When Mo(110): C2H4* → 2 CH2* is calculated with harmonic transition-state theory on rev-vdW-DF2 (remark: this method missed its lab check on barriers), the log10 of the rate constant of the forward reaction in s⁻¹ at 200 °C is 4.5, the log10 of the rate constant of the forward reaction in s⁻¹ at 300 °C is 6.1, the log10 of the rate constant of the forward reaction in s⁻¹ at 400 °C is 7.2, the log10 of the reverse rate coefficient in s⁻¹ per surface site at 300 °C, for unit coverages of the reacting species is 2.4 and the common logarithm of the reaction probability per molecule striking the surface from the gas at 300 °C is 0.0.
When the reaction Ru(acac)* → Ru(CH3C(O)CHC(CH2)O)* + H* on Ru(10-11) (acac: acetylacetonate) is calculated with harmonic transition-state theory on RPBE//rev-vdW-DF2 (remark: close to its periodic image, so may depend on the cell's size; the barrier may be too low, as DFT didn't follow the whole path), the log10 of the rate constant of the forward reaction in s⁻¹ at 200 °C is 8.3, the log10 of the rate constant of the forward reaction in s⁻¹ at 300 °C is 9.1, the log10 of the rate constant of the forward reaction in s⁻¹ at 400 °C is 9.6 and the log10 of the reverse rate coefficient in s⁻¹ per surface site at 300 °C, for unit coverages of the reacting species is 5.1.